Computed values

crystal, symmetry, system, method, result, lab value
Sr8Fe8O23, I4/mmm, -, HSE06, theoretical density 5.52 g/cm3; formation energy ΔE_cp relative to the most competing phases 29 meV atom⁻¹, -
RuSn, P213, (210) surface, r²SCAN, vacuum work function 4.62 eV, -
CaSb₂Te₄, "R-3m, #166", -, r²SCAN+rVV10, total magnetic moment per atom 0.00 Bohr magnetons per atom, -
In₂Te₃ (indium sesquitelluride), "Imm2, #44", -, r²SCAN+rVV10, calculated band gap 0.56 eV, "In2Te3 (α, F-43m): band gap 1.12 eV (thermal gap, Hall effect)"